Relaxed structures from a DFT study of Au on Zr's site at the prismatic ⟨a⟩ edge dislocation in Zr (P63/mmc)

They can include metastable forms and reference structures, such as a clean host or a free molecule. Learned potentials proposed many of the starting structures, and made any amorphous part.

The defect in the dipole's cell (AuZr647), relaxed in PBEsol with the first 418 atoms held:
648
Lattice="42.8226 0 0 1.4974 33.2304 0 0 0 10.2462" pbc="T T T"
Zr 25.672 1.623 0.001
Zr 22.397 1.718 0.001
Zr 38.797 1.658 0.001
Zr 19.105 1.843 0.001
Zr 42.098 1.768 0.001
Zr 2.595 1.905 0.001
Zr 5.899 1.98 0.001
Zr 9.207 1.999 0
Zr 12.515 1.992 0
Zr 15.815 1.95 0.001
Zr 27.325 4.314 0.002
Zr 30.59 4.271 0.002
Zr 33.858 4.281 0.002
Zr 37.131 4.336 0.002
Zr 24.057 4.397 0.002
Zr 40.414 4.427 0.001
Zr 20.778 4.509 0.001
Zr 0.894 4.551 0.001
Zr 17.471 4.646 0.001
Zr 4.231 4.682 0.001
Zr 7.544 4.727 0
Zr 10.853 4.735 0
Zr 14.162 4.714 0.001
Zr 28.981 7.032 0.002
Zr 32.212 7.011 0.002
Zr 35.45 7.041 0.002
Zr 25.745 7.098 0.002
Zr 38.702 7.116 0.001
Zr 22.488 7.199 0.002
Zr 41.988 7.227 0.001
Zr 19.185 7.325 0.002
Zr 2.51 7.369 0
Zr 5.886 7.537 -0.001
Zr 15.815 7.493 0.002
Zr 9.193 7.571 0
Zr 12.492 7.559 0
Zr 27.467 9.833 0.002
Zr 30.615 9.784 0.002
Zr 33.768 9.786 0.002
Zr 36.917 9.84 0.002
Zr 24.33 9.92 0.002
Zr 40.05 9.937 0.001
Zr 21.213 10.041 0.002
Zr 43.151 10.082 0
Zr 18.153 10.219 0.001
Zr 3.355 10.304 0
Zr 6.324 10.525 0
Zr 15.158 10.459 0
Zr 9.267 10.57 -0.001
Zr 12.204 10.558 0.001
Zr 25.98 12.685 0.002
Zr 22.896 12.801 0.002
Zr 41.447 12.831 0.001
Zr 1.659 13.036 0
Zr 19.847 12.976 0.001
Zr 4.687 13.236 0
Zr 16.818 13.181 0.001
Zr 7.727 13.33 0
Zr 10.751 13.344 0
Zr 13.777 13.309 0.001
Zr 21.46 15.733 0.001
Zr 18.414 15.911 0.001
Zr 3.085 15.954 0
Zr 15.351 16.044 0
Zr 6.154 16.076 0
Zr 9.221 16.135 0
Zr 12.281 16.124 0
Zr 19.999 18.65 0.001
Zr 4.565 18.797 0
Zr 16.923 18.771 0
Zr 7.654 18.88 0
Zr 10.747 18.906 0
Zr 13.839 18.861 0
Zr 18.519 21.497 0
Zr 6.061 21.604 0
Zr 12.302 21.647 0
Zr 15.416 21.59 0
Zr 9.18 21.653 0
Zr 20.145 24.205 0
Zr 4.434 24.31 0.001
Zr 17.028 24.303 0
Zr 7.579 24.374 0
Zr 10.735 24.395 0
Zr 13.888 24.37 0
Zr 18.805 26.991 0
Zr 5.873 27.066 0.001
Zr 9.109 27.109 0
Zr 12.341 27.111 0
Zr 15.57 27.069 0
Zr 20.538 29.638 0
Zr 4.163 29.723 0.001
Zr 17.263 29.738 0
Zr 7.441 29.791 0
Zr 10.717 29.817 0
Zr 13.992 29.8 0
Zr 22.217 32.285 0.001
Zr 2.478 32.367 0.001
Zr 18.929 32.405 0.001
Zr 5.774 32.464 0.001
Zr 9.064 32.509 0
Zr 12.359 32.514 0
Zr 15.648 32.483 0.001
Zr 24.01 0.812 2.562
Zr 20.722 0.927 2.562
Zr 40.465 0.885 2.563
Zr 0.959 1.019 2.562
Zr 17.437 1.04 2.562
Zr 4.252 1.104 2.562
Zr 7.548 1.144 2.562
Zr 10.858 1.146 2.562
Zr 14.158 1.115 2.562
Zr 28.945 3.427 2.563
Zr 32.221 3.416 2.563
Zr 35.497 3.45 2.563
Zr 25.674 3.481 2.563
Zr 38.778 3.525 2.563
Zr 22.4 3.577 2.563
Zr 42.074 3.641 2.563
Zr 19.111 3.702 2.562
Zr 2.565 3.772 2.562
Zr 5.868 3.815 2.562
Zr 9.192 3.811 2.562
Zr 12.52 3.81 2.562
Zr 15.829 3.793 2.562
Zr 30.59 6.118 2.563
Zr 33.822 6.127 2.563
Zr 24.126 6.227 2.563
Zr 27.36 6.154 2.563
Zr 37.06 6.177 2.563
Zr 20.871 6.325 2.563
Zr 40.314 6.259 2.563
Zr 0.78 6.364 2.562
Zr 4.149 6.444 2.561
Zr 7.514 6.436 2.561
Zr 10.855 6.436 2.562
Zr 14.204 6.439 2.563
Zr 17.565 6.43 2.563
Zr 32.183 8.837 2.564
Zr 25.886 8.916 2.563
Zr 29.029 8.854 2.564
Zr 35.339 8.866 2.564
Zr 38.481 8.937 2.563
Zr 22.765 9.011 2.563
Zr 41.598 9.038 2.562
Zr 19.672 9.122 2.563
Zr 1.852 9.156 2.561
Zr 7.788 9.242 2.561
Zr 10.742 9.245 2.56
Zr 13.693 9.245 2.559
Zr 4.849 9.253 2.56
Zr 16.643 9.253 2.563
Zr 27.494 11.63 2.563
Zr 24.39 11.719 2.563
Zr 39.957 11.738 2.563
Zr 21.299 11.835 2.563
Zr 43.042 11.869 2.562
Zr 3.256 12.031 2.561
Zr 18.245 11.991 2.562
Zr 6.252 12.135 2.561
Zr 9.245 12.12 2.561
Zr 12.247 12.128 2.562
Zr 15.234 12.129 2.562
Zr 22.905 14.56 2.562
Zr 19.847 14.716 2.562
Zr 1.649 14.751 2.562
Zr 4.686 14.91 2.562
Zr 16.806 14.877 2.562
Zr 7.721 14.977 2.562
Zr 10.741 14.984 2.562
Zr 13.764 14.97 2.562
Zr 21.44 17.472 2.562
Zr 18.396 17.64 2.562
Zr 3.083 17.668 2.562
Zr 6.146 17.778 2.561
Zr 9.209 17.829 2.561
Zr 12.265 17.821 2.561
Zr 15.333 17.754 2.562
Zr 20.008 20.408 2.561
Zr 16.929 20.532 2.562
Zr 4.534 20.555 2.562
Zr 7.631 20.631 2.562
Zr 13.832 20.615 2.561
Zr 10.731 20.654 2.562
Zr 18.584 23.295 2.561
Zr 6 23.404 2.562
Zr 12.303 23.443 2.561
Zr 15.45 23.387 2.561
Zr 9.15 23.45 2.561
Zr 20.449 26.014 2.561
Zr 4.234 26.131 2.562
Zr 17.187 26.119 2.561
Zr 7.483 26.199 2.562
Zr 10.718 26.221 2.562
Zr 13.95 26.192 2.561
Zr 22.161 28.705 2.562
Zr 2.528 28.824 2.562
Zr 18.88 28.819 2.561
Zr 5.808 28.908 2.562
Zr 15.611 28.906 2.561
Zr 9.079 28.956 2.562
Zr 12.346 28.957 2.561
Zr 23.836 31.37 2.562
Zr 20.542 31.496 2.562
Zr 43.67 31.486 2.562
Zr 4.143 31.59 2.562
Zr 17.265 31.596 2.562
Zr 7.425 31.656 2.562
Zr 10.708 31.683 2.562
Zr 13.991 31.662 2.562
Zr 25.672 1.623 5.125
Zr 22.397 1.718 5.124
Zr 38.797 1.658 5.125
Zr 19.105 1.843 5.124
Zr 42.098 1.768 5.124
Zr 2.595 1.905 5.124
Zr 5.899 1.98 5.124
Zr 9.207 1.999 5.123
Zr 12.515 1.992 5.123
Zr 15.815 1.95 5.124
Zr 27.325 4.314 5.125
Zr 30.59 4.271 5.125
Zr 33.857 4.28 5.125
Zr 37.131 4.336 5.125
Zr 24.057 4.397 5.125
Zr 40.414 4.427 5.124
Zr 20.778 4.509 5.124
Zr 0.894 4.551 5.124
Zr 17.471 4.646 5.124
Zr 4.231 4.682 5.124
Zr 7.544 4.728 5.123
Zr 10.853 4.735 5.123
Zr 14.162 4.714 5.124
Zr 28.981 7.032 5.125
Zr 32.212 7.011 5.125
Zr 35.45 7.041 5.125
Zr 25.745 7.098 5.125
Zr 38.702 7.116 5.125
Zr 22.489 7.199 5.125
Zr 41.988 7.227 5.124
Zr 19.185 7.325 5.125
Zr 2.51 7.369 5.123
Zr 5.886 7.537 5.122
Zr 15.815 7.493 5.125
Zr 9.193 7.571 5.123
Zr 12.492 7.559 5.123
Zr 27.467 9.833 5.125
Zr 30.615 9.784 5.125
Zr 33.768 9.786 5.125
Zr 36.917 9.84 5.125
Zr 24.33 9.92 5.125
Zr 40.05 9.937 5.124
Zr 21.213 10.041 5.125
Zr 43.151 10.082 5.123
Zr 18.153 10.219 5.124
Zr 3.355 10.304 5.123
Zr 6.324 10.525 5.123
Zr 15.158 10.459 5.123
Zr 9.267 10.57 5.123
Zr 12.204 10.558 5.124
Zr 25.98 12.685 5.125
Zr 22.896 12.801 5.125
Zr 41.447 12.831 5.124
Zr 1.659 13.036 5.123
Zr 19.847 12.975 5.125
Zr 4.687 13.236 5.123
Zr 16.818 13.181 5.124
Zr 7.727 13.33 5.123
Zr 10.75 13.344 5.123
Zr 13.776 13.309 5.124
Zr 21.46 15.733 5.124
Zr 18.414 15.911 5.124
Zr 3.085 15.954 5.123
Zr 15.351 16.044 5.124
Zr 6.154 16.076 5.123
Zr 9.221 16.135 5.123
Zr 12.281 16.124 5.123
Zr 19.999 18.65 5.124
Zr 4.565 18.797 5.123
Zr 16.923 18.771 5.124
Zr 7.654 18.88 5.123
Zr 10.747 18.906 5.123
Zr 13.839 18.861 5.123
Zr 18.519 21.497 5.123
Zr 6.061 21.604 5.123
Zr 12.302 21.647 5.123
Zr 15.416 21.59 5.123
Zr 9.18 21.653 5.123
Zr 20.145 24.205 5.123
Zr 4.434 24.31 5.124
Zr 17.028 24.303 5.123
Zr 7.579 24.374 5.123
Zr 10.735 24.395 5.123
Zr 13.888 24.37 5.123
Zr 18.805 26.991 5.123
Zr 5.873 27.066 5.124
Zr 9.109 27.109 5.123
Zr 12.341 27.111 5.123
Zr 15.57 27.069 5.123
Zr 20.538 29.638 5.123
Zr 4.163 29.723 5.124
Zr 17.263 29.738 5.123
Zr 7.441 29.791 5.123
Zr 10.717 29.817 5.123
Zr 13.992 29.8 5.123
Zr 22.217 32.285 5.124
Zr 2.478 32.367 5.124
Zr 18.929 32.405 5.124
Zr 5.774 32.464 5.124
Zr 9.064 32.509 5.124
Zr 12.359 32.514 5.123
Zr 15.648 32.483 5.124
Zr 24.01 0.812 7.685
Zr 20.722 0.927 7.685
Zr 40.465 0.885 7.686
Zr 0.959 1.019 7.685
Zr 17.437 1.04 7.685
Zr 4.252 1.104 7.685
Zr 7.547 1.144 7.685
Zr 10.857 1.146 7.685
Zr 14.158 1.115 7.685
Zr 28.945 3.427 7.686
Zr 32.221 3.416 7.686
Zr 35.497 3.45 7.686
Zr 25.674 3.481 7.686
Zr 38.778 3.526 7.686
Zr 22.4 3.577 7.686
Zr 42.074 3.641 7.686
Zr 19.111 3.702 7.685
Zr 2.565 3.772 7.686
Zr 5.868 3.815 7.685
Zr 9.192 3.811 7.685
Zr 12.52 3.81 7.685
Zr 15.829 3.793 7.685
Zr 30.59 6.118 7.686
Zr 33.822 6.127 7.686
Zr 24.126 6.227 7.686
Zr 27.36 6.154 7.686
Zr 37.06 6.177 7.686
Zr 20.871 6.325 7.686
Zr 40.314 6.259 7.686
Zr 0.78 6.364 7.685
Zr 4.149 6.444 7.684
Zr 7.513 6.436 7.684
Zr 10.855 6.436 7.685
Zr 14.203 6.439 7.686
Zr 17.565 6.43 7.686
Zr 32.183 8.837 7.687
Zr 25.886 8.916 7.686
Zr 29.029 8.854 7.687
Zr 35.339 8.866 7.687
Zr 38.481 8.937 7.686
Zr 22.765 9.011 7.686
Zr 41.598 9.038 7.685
Zr 19.672 9.122 7.686
Zr 1.852 9.156 7.684
Zr 7.788 9.242 7.684
Zr 10.742 9.245 7.683
Zr 13.693 9.245 7.682
Zr 4.849 9.253 7.683
Zr 16.643 9.253 7.686
Zr 27.495 11.63 7.686
Zr 24.39 11.719 7.686
Zr 39.957 11.738 7.686
Zr 21.299 11.835 7.686
Zr 43.042 11.869 7.685
Zr 3.256 12.031 7.684
Zr 18.245 11.991 7.685
Zr 6.252 12.135 7.684
Zr 9.245 12.12 7.684
Zr 12.247 12.129 7.685
Zr 15.234 12.129 7.685
Zr 22.905 14.56 7.686
Zr 19.847 14.716 7.685
Zr 1.649 14.751 7.685
Zr 4.686 14.91 7.685
Zr 16.806 14.877 7.685
Zr 7.721 14.977 7.685
Zr 10.741 14.984 7.685
Zr 13.764 14.969 7.685
Zr 21.44 17.472 7.685
Zr 18.396 17.64 7.685
Zr 3.083 17.668 7.685
Zr 6.146 17.778 7.684
Zr 9.209 17.829 7.684
Zr 12.265 17.821 7.684
Zr 15.333 17.754 7.685
Zr 20.008 20.408 7.684
Zr 16.929 20.532 7.684
Zr 4.534 20.555 7.685
Zr 7.631 20.631 7.685
Zr 13.832 20.615 7.684
Zr 10.731 20.654 7.685
Zr 18.584 23.295 7.684
Zr 6 23.404 7.685
Zr 12.303 23.443 7.684
Zr 15.45 23.387 7.684
Zr 9.15 23.45 7.684
Zr 20.449 26.014 7.684
Zr 4.234 26.131 7.685
Zr 17.187 26.119 7.684
Zr 7.483 26.199 7.685
Zr 10.719 26.221 7.684
Zr 13.95 26.192 7.684
Zr 22.161 28.705 7.685
Zr 2.528 28.824 7.685
Zr 18.88 28.819 7.685
Zr 5.808 28.908 7.685
Zr 15.611 28.906 7.684
Zr 9.079 28.956 7.684
Zr 12.346 28.957 7.685
Zr 23.836 31.37 7.685
Zr 20.542 31.496 7.685
Zr 43.67 31.486 7.686
Zr 4.143 31.59 7.685
Zr 17.265 31.596 7.685
Zr 7.425 31.656 7.685
Zr 10.708 31.683 7.685
Zr 13.991 31.662 7.685
Zr 32.23 1.544 0
Zr 28.948 1.56 0.001
Zr 35.511 1.581 0.001
Zr 29.077 12.61 0.001
Zr 32.176 12.573 0.001
Zr 35.279 12.606 0.001
Zr 38.372 12.696 0.002
Zr 33.694 15.393 0.001
Zr 27.569 15.462 0.004
Zr 24.505 15.571 0.002
Zr 39.822 15.583 0.003
Zr 42.861 15.771 0.002
Zr 29.131 18.237 0.004
Zr 32.17 18.238 0.004
Zr 35.166 18.248 0.006
Zr 26.092 18.336 0
Zr 38.224 18.323 0.006
Zr 23.053 18.494 -0.001
Zr 1.487 18.679 -0.001
Zr 21.606 21.376 0.001
Zr 42.685 21.393 0.001
Zr 2.954 21.514 0.001
Zr 26.287 23.966 0.015
Zr 37.999 23.959 0.048
Zr 23.248 24.092 0.001
Zr 41.027 24.1 0.009
Zr 1.303 24.213 0.001
Zr 25.358 26.787 0
Zr 28.711 26.778 -0.001
Zr 32.073 26.758 0.014
Zr 35.421 26.763 0.018
Zr 22.058 26.889 0.002
Zr 42.167 26.886 0.006
Zr 2.624 26.988 0.002
Zr 27.101 29.428 0.001
Zr 30.415 29.398 0.004
Zr 37.073 29.4 0.003
Zr 23.821 29.514 0
Zr 40.375 29.471 0
Zr 43.694 29.614 0.001
Zr 28.782 32.101 0.002
Zr 32.082 32.072 0
Zr 35.391 32.08 0.001
Zr 38.683 32.132 0.001
Zr 25.5 32.178 0
Zr 41.98 32.23 0.001
Zr 29.258 23.972 0.052
Zr 33.653 21.225 0.172
Zr 27.292 0.74 2.563
Zr 30.583 0.713 2.562
Zr 33.876 0.724 2.563
Zr 37.165 0.779 2.563
Zr 30.609 11.582 2.563
Zr 33.733 11.587 2.563
Zr 36.851 11.643 2.563
Zr 32.159 14.326 2.563
Zr 25.983 14.447 2.563
Zr 29.071 14.368 2.563
Zr 35.256 14.365 2.563
Zr 38.34 14.46 2.563
Zr 41.419 14.58 2.562
Zr 30.623 17.107 2.562
Zr 33.684 17.103 2.562
Zr 27.552 17.185 2.562
Zr 36.754 17.182 2.562
Zr 24.488 17.306 2.562
Zr 39.824 17.313 2.562
Zr 42.865 17.5 2.562
Zr 29.131 19.921 2.562
Zr 32.126 19.886 2.562
Zr 35.202 19.914 2.562
Zr 26.092 20.043 2.562
Zr 38.217 20.035 2.562
Zr 23.063 20.234 2.561
Zr 41.234 20.242 2.563
Zr 1.453 20.433 2.562
Zr 30.864 22.655 2.563
Zr 36.425 22.704 2.562
Zr 27.813 22.762 2.562
Au 33.644 22.857 2.563
Zr 24.779 22.983 2.561
Zr 39.492 22.963 2.563
Zr 21.707 23.168 2.561
Zr 42.556 23.182 2.563
Zr 2.855 23.315 2.562
Zr 27.1 25.737 2.561
Zr 30.389 25.7 2.562
Zr 33.726 25.651 2.563
Zr 37.082 25.723 2.562
Zr 23.75 25.885 2.561
Zr 40.441 25.897 2.563
Zr 43.78 26.025 2.562
Zr 28.764 28.522 2.562
Zr 32.095 28.5 2.563
Zr 35.386 28.514 2.563
Zr 25.46 28.576 2.562
Zr 38.717 28.564 2.562
Zr 42.055 28.712 2.562
Zr 30.428 31.234 2.562
Zr 33.735 31.229 2.563
Zr 27.122 31.276 2.562
Zr 37.041 31.255 2.563
Zr 40.346 31.347 2.562
Zr 33.654 21.222 4.953
Zr 32.23 1.544 5.126
Zr 28.947 1.56 5.125
Zr 35.512 1.581 5.125
Zr 29.076 12.61 5.125
Zr 32.176 12.573 5.124
Zr 35.279 12.606 5.124
Zr 38.372 12.696 5.125
Zr 30.642 15.408 5.128
Zr 33.694 15.393 5.124
Zr 27.569 15.462 5.122
Zr 36.755 15.469 5.127
Zr 24.505 15.571 5.124
Zr 39.822 15.583 5.122
Zr 42.861 15.771 5.123
Zr 29.131 18.237 5.121
Zr 32.171 18.237 5.12
Zr 35.166 18.246 5.118
Zr 26.092 18.336 5.125
Zr 38.224 18.323 5.118
Zr 23.053 18.494 5.125
Zr 41.255 18.509 5.127
Zr 1.487 18.679 5.125
Zr 36.643 21.046 5.134
Zr 27.669 21.085 5.128
Zr 30.653 21.05 5.13
Zr 24.658 21.223 5.127
Zr 39.639 21.221 5.136
Zr 21.606 21.376 5.123
Zr 42.685 21.393 5.124
Zr 2.954 21.514 5.124
Zr 26.288 23.966 5.109
Zr 29.259 23.97 5.069
Zr 37.999 23.96 5.08
Zr 23.248 24.092 5.122
Zr 41.027 24.1 5.117
Zr 1.303 24.213 5.124
Zr 25.357 26.787 5.124
Zr 28.71 26.777 5.124
Zr 32.073 26.758 5.111
Zr 35.421 26.764 5.107
Zr 38.808 26.773 5.13
Zr 22.058 26.889 5.122
Zr 42.167 26.886 5.119
Zr 2.624 26.988 5.123
Zr 27.101 29.427 5.124
Zr 30.415 29.398 5.12
Zr 33.747 29.403 5.131
Zr 37.073 29.4 5.122
Zr 23.821 29.514 5.125
Zr 40.375 29.471 5.125
Zr 43.694 29.614 5.124
Zr 28.782 32.101 5.123
Zr 32.082 32.072 5.125
Zr 35.391 32.08 5.124
Zr 38.683 32.132 5.124
Zr 25.5 32.178 5.125
Zr 41.981 32.23 5.125
Zr 32.15 23.966 5.178
Zr 35.126 23.979 5.207
Zr 27.292 0.736 7.686
Zr 30.58 0.708 7.686
Zr 33.878 0.72 7.686
Zr 37.165 0.777 7.686
Zr 30.608 11.581 7.686
Zr 33.733 11.584 7.686
Zr 36.852 11.641 7.686
Zr 32.157 14.325 7.686
Zr 25.982 14.448 7.686
Zr 29.066 14.37 7.686
Zr 35.259 14.363 7.686
Zr 38.344 14.46 7.686
Zr 41.42 14.579 7.686
Zr 30.627 17.123 7.685
Zr 33.684 17.102 7.686
Zr 27.556 17.176 7.686
Zr 36.748 17.191 7.685
Zr 24.489 17.303 7.685
Zr 39.818 17.301 7.685
Zr 42.864 17.494 7.685
Zr 29.139 19.918 7.685
Zr 32.198 19.899 7.685
Zr 35.129 19.907 7.685
Zr 26.091 20.039 7.684
Zr 38.207 20.015 7.685
Zr 23.061 20.24 7.684
Zr 41.24 20.242 7.686
Zr 1.454 20.437 7.685
Zr 30.685 22.655 7.686
Zr 33.633 22.663 7.683
Zr 36.59 22.699 7.684
Zr 27.765 22.771 7.685
Zr 24.781 23.003 7.684
Zr 39.518 23.007 7.686
Zr 21.708 23.168 7.684
Zr 42.559 23.187 7.686
Zr 2.857 23.315 7.686
Zr 30.436 25.638 7.685
Zr 27.099 25.726 7.684
Zr 33.733 25.682 7.686
Zr 37.037 25.666 7.686
Zr 23.741 25.892 7.684
Zr 40.48 25.903 7.686
Zr 43.786 26.031 7.685
Zr 28.769 28.5 7.685
Zr 32.067 28.478 7.686
Zr 35.411 28.491 7.686
Zr 25.465 28.569 7.685
Zr 38.716 28.554 7.686
Zr 42.057 28.708 7.685
Zr 30.423 31.223 7.686
Zr 33.735 31.225 7.686
Zr 37.044 31.248 7.686
Zr 27.125 31.269 7.685
Zr 40.347 31.344 7.686
Zr 30.642 15.408 10.243
Zr 36.754 15.47 10.244
Zr 41.255 18.509 10.244
Zr 36.643 21.047 10.236
Zr 27.669 21.085 10.242
Zr 30.653 21.051 10.241
Zr 24.658 21.223 10.242
Zr 39.64 21.221 10.236
Zr 32.15 23.967 10.196
Zr 35.127 23.978 10.166
Zr 38.809 26.773 10.243
Zr 33.747 29.403 10.24
